First-principles data

Within DFT-PBEsol, HfTiSi (P-62m) is found to have a wavenumber of the lowest-lying optical phonon at the Brillouin zone centre (negative if imaginary) of 119.8 cm^-1, a phonon-limited in-plane resistivity ρ_ab at 300 K of 57.49 μΩ·cm, a c-axis electron-phonon resistivity at 300 K of 12.83 μΩ·cm, a λ_ep of 0.171 and a conduction-electron mean free path at 300 K of 8.864 nm.